Calculated properties

Q: What does r2SCAN on r2SCAN+rVV10 geometries give for a surface Mo atom (bonded to 10 Mo, and to O and N of the adsorbate; 0.1 Å above the adsorbate-free surface's top heavy atom) beside reacted N2O (split into N2 (on Mo) and O (on Mo)) on bare Mo(110) (coverage 0.89 per nm²) (remark: other products may be lower)?
A: The Bader charge on Mo in the ground state is 0.62 e and the Mo Bader charge (core-hole state, incl. hole charge) is 0.18 e.